DFT results

Compound; Case; Functional; Remark; A_iso(¹¹⁵In) [MHz]; Axial hyperfine parameter b for indium-115 (with A∥ = a + 2b) [MHz]
cubic diindium trioxide; defect pair of a Ga-for-In substitution and a Mo-for-In substitution, charge +1, spin 1, on the In site with 6 O at a mean 2.18 Å and the In site with 6 O at a mean 2.19 Å, about C1 symmetry, nucleus: In with 6 O at 2.16 to 2.27 Å, 3.38 Å from the atom with the most spin; DD-PBE0 on HSE06 geometries; the isotropic part lacks core polarization; 114; 1.69
ZB indium monophosphide; defect pair of a Se-for-P substitution and a P-site vacancy, charge +1, spin 1/2, about C1 symmetry, nucleus: In with 2 P at 2.62 to 2.70 Å, 1 Se at 3.10 Å and 2 In at 3.14 to 3.29 Å, 3.14 Å from the atom with the most spin; HSE06; "this charge is never the stable one; the isotropic part lacks core polarization"; -469; 59.5